Computed values

According to HSE06 on r2SCAN geometries, an O atom (bonded to 3 In and 1 Ga at 1.98 to 2.32 Å) in indium gallium oxide (amorphous, 3 In per 1 Ga) (melt-quench model no. 6, without defects) (remark: such values missed their lab check; a learned potential made the glass) has a C_Q (e²qQ/h) of ¹⁷O of 3.13 MHz. According to rev-vdW-DF2, an ordered monolayer of the phosphonic acid C18H39O3P (R-PO(OH)2 → RPO3* + H2, R = octadecyl) on bare Ir(111) substrate (5.24 molecules/nm², 1 per cell) (remark: this kind of calculation missed its lab check; such tilts were far too large) has a chain tilt angle from the surface normal of 16 degrees. At the ωB97X-D3(BJ) level, the gas-phase reaction BBr₃ + (CH₃)₂NNH₂ → BBr₂NHN(CH₃)₂ + HBr shows a B-N bond length in the first product (bond formed by the reaction) of 1.39 Å, a MBO of the newly formed B–N bond in product 1 of 1.52, a Hirshfeld atomic charge of boron in product 1 of 0.12 e, an interatomic distance R(H-Br) of the newly created bond in the second product of 1.42 Å and a MBO(H–Br) for the new bond in the second product of 0.99. According to r2SCAN+rVV10, a C atom (in C2H5; bonded to 3 H and C) of the adsorbed product of the step ZnEt2 → ZnEt* + Et* on adsorbate-free Cu(110) (coverage 0.93 × 10¹⁴ cm⁻²) (remark: the product may have lower forms) has a minimum bond distance r_min(C–H) of 1.09 Å, a longest C-H bond distance of 1.10 Å, a length of the C–C bond of 1.53 Å and a vertical distance above the highest heavy atom of the adsorbate-free surface of 2.6 Å. At the hybrid DFT (HSE06) level, the Sr_Hf–W_Hf center in monoclinic HfO₂ (P2₁/c) (charge -1, spin 1/2, about C1 symmetry, nucleus: W with 7 O at 1.88 to 2.23 Å, part of the defect and with the most spin) shows a net unpaired spin inside the atomic Voronoi polyhedron of 0.741 electrons, a s-orbital spin population in the atom's PAW sphere of 0.040 electrons, an atomic p spin population ρp (PAW sphere) of 0.003 electrons, an atomic d spin population ρd (PAW sphere) of 0.720 electrons and a f-projected spin magnetization within the atom's PAW sphere of 0.001 electrons. At the rev-vdW-DF2//r2SCAN+rVV10 level, the reaction O-H* + SiH3(NiPr2) → O-SiH3* + HNiPr2 (first ligand exchange) on α-quartz SiO2(10-10) with 7.6 vicinal silanols per nm² (1.31 nm² cell) (remark: not checked against measurements) shows a reactant adsorption energy (negative if bound) of -0.66 eV, a reaction energy ΔE, separated reactants → separated products of -0.59 eV, an energy of the adsorbed products relative to the separated reactants, before desorption of -0.88 eV and a desorption energy E_des (gaseous product) of 0.29 eV. At the ωB97M-V/SMD//B3LYP-D4 level, the first transition state in the aqueous cleavage of the Si-O bond of Si(OH)3-OB(OH)3⁻ (a cluster model of borosilicate glass) by H2F3⁻ (3 further explicit waters, etchant at 1 mol/L, associative path; at this point: Si-F forms) (remark: continuum solvation is poor at so high a charge) shows a Si(central)–O(leaving) Wiberg index of 0.72, a q_IAO(central Si) of 1.90 e, an IAO charge q(O) of the leaving atom of -0.92 e and a Wiberg bond index (WBI) for the incipient Si–F bond of 0.24. According to rev-vdW-DF2//r2SCAN+rVV10, the reaction Ti* + 2 Zn(CH3)2(g) → [2 Zn in Ti's place]* + Ti(CH3)4(g) at a top Ti atom (originally bonded to 5 O) on bare anatase TiO2(101) (1.55 nm² cell) (remark: not checked against measurements) has a calculated reaction energy of the conversion reaction of 3.95 eV. At the r2SCAN on HSE06 geometries level, the S_N–V_N center in wurtzite GaN (P6₃mc) (charge +1, spin 1/2, about C1 symmetry, nucleus: N with 4 Ga at 1.93 to 1.95 Å, 1.93 Å from the atom with the most spin) shows an e²Qq/h (¹⁴N) of 0.28 MHz and a net unpaired spin inside the atomic Voronoi polyhedron of 0.065 electrons. At the ωB97M-V/SMD//B3LYP-D4 with no outer waters level, the aqueous species MoO₃(C₆H₅O₃)(H₂O)⁻ (distorted octahedral, singlet, ligand bound by 1 carbonyl O and 1 phenolic O; ligand, in any protonation state: maltolate) shows an IAO net charge q(Mo) of 1.79 e, an intrinsic atomic orbital charge on the maltolate ligand of -0.49 e, an IAO charge q(O_oxo), mean per ligand of -0.80 e, an IAO fragment charge of coordinated H2O of 0.08 e and a most positive IAO partial charge among the hydrogen atoms of 0.420 e. At the rev-vdW-DF2 level, Nb on In's site in free-standing monolayer InSe (remark: a lower bound, as the guest's own compounds aren't counted; not checked against measurements) shows a formation energy at q = 0 under indium-rich conditions with body-centered cubic niobium as the Nb source of 1.82 eV and a formation energy at q = 0 under selenium-rich conditions with body-centered cubic niobium as the Nb source of 0.93 eV. At the HSE06 ΔSCF on r2SCAN geometries level, the nearest metal to an H on metal at an O vacancy holding one H (charge -1; with two electrons trapped on metals) in non-crystalline InGaZnO₄ formed by cooling at 3 kelvin per picosecond (remark: not checked against measurements; a learned potential made the glass; without the cell's charged background, about 0.2 eV higher per unit of positive charge; some sites may ionize in a larger cell; most sites are probably less stable than at charge +1) shows a mean In 3d core-level binding-energy shift over 6 In sites (relative to the In mean in the defect-free film) of -0.12 eV, a min. ΔBE(In 3d) (6 In sites, vs. mean In BE of the defect-free film) of -0.60 eV and a highest indium 3d binding-energy shift among the 6 sites occupied by indium, with that element's mean in the defect-free film taken as zero of 0.23 eV. According to DFT (r2SCAN), oxygen vacancy (V_O) in the vicinity of the HfO₂/Ge(001) interface (0.4 Å into the amorphous HfO2 from interface 1, the upper (001) face of Ge against HfO2, total charge 0, reaction: the O vacancy + H2 → 2 H on its cations) (remark: one path at one site in one model; the bonds that change differ from those named; not checked against measurements) has an initial-state energy relative to the isolated neutral site and gas-phase H₂ of 0.04 eV, an energy of the transition state with respect to the neutral site plus free H₂ of 1.39 eV and a formation energy of the final state from the neutral site and gas-phase H₂ of -0.43 eV. According to r2SCAN+rVV10//rev-vdW-DF2, MoF₆ on CO-precovered Mo(321) (7.2 CO/nm²) (A = 1.11 nm²) (remark: the same calculation in rev-vdW-DF2 missed its lab check on clean surfaces; the layer rearranges into a higher form than its reference, and a lower one may exist; an adsorbed state may be short-lived) has an E_ads (negative if bound) of -2.57 eV. According to hybrid DFT (HSE06), interstitial H near the interface of pseudomorphic Ge on Si(001) (6.8 Å into the Si from interface 1, bonded to 2 Si at charge +1, bonded to 1 Si at charge -1) (remark: one site in one model; this method missed its lab check) has a Hubbard U of the defect level, U_eff, with q = 0 as the middle charge state of -0.32 eV. At the r2SCAN+rVV10 level, the band of the bend of SiH bonded to three Si (2 modes per cell) at the reacting site after the step AsH3(g) → AsH2* + H* (at an adatom and the nearest rest atom (bare Si and bare Si)) on clean Si(111)-2×2 with adatoms (1.5 nm² cell) (remark: not checked against measurements; the product may have lower forms) shows an integrated IR absorption intensity per cell, polarised along the surface normal of 0.0 km/mol.